Computed values

PBE predicts that orthorhombic K<sub>5</sub>RbS<sub>6</sub> in Amm2 (-3% isotropic strain within the (100) plane) has a lowest optical phonon at the zone centre (negative if imaginary) of 71.06 cm⁻¹ and a mean electronic relative permittivity of 3.091.
r²SCAN gives a 2D form of MoReS<sub>4</sub> a lowest optical phonon at the zone centre (negative if imaginary) of 116.1 cm⁻¹.